pristine rhodium (111) substrate, C atom (bonded to 2 C, and to 2 Rh of the surface) of intact adsorbed dicobalt hexacarbonyl tert-butylacetylene, areal coverage of 1.01 per square nanometer | PBEsol ΔSCF on r²SCAN+rVV10 geometries (remark: not checked against measurements; partly dissociated, with a bond stretched by over 18%; at best metastable, as a reacted form is lower) | core-level C 1s binding-energy shift (relative to C bonded to 2 C and 2 Co in gaseous CCTBA, after adding the adsorbate-free surface's work function) -1.39 eV
bixbyite In2O3 (Ia-3), Mo on In's site next to N on O's site, charge +1, spin 1/2, on the In site with 6 O at a mean 2.19 Å, about C1 symmetry, nucleus: In with 6 O at 2.17 to 2.25 Å, 3.44 Å from the atom with the most spin | HSE (remark: the isotropic part lacks core polarization) | isotropic ¹¹⁵In hyperfine coupling a 47.0 MHz | axial ¹¹⁵In hyperfine coupling b (A∥ = a + 2b) 0.99 MHz